Compound & Case & Functional & Remark & C_Q (e²qQ/h) of ¹⁷O [MHz] & EFG asymmetry parameter η \\
\hline
amorphous InGaZnO4 of low density (5.24 g/cm³) & O atom (bonded to 2 In and 1 Zn at 1.94 to 2.19 Å), defect-free, quenched sample 8 & DFT-r2SCAN & such values missed their lab check; a learned potential made the glass & 5.28 & 0.70 \\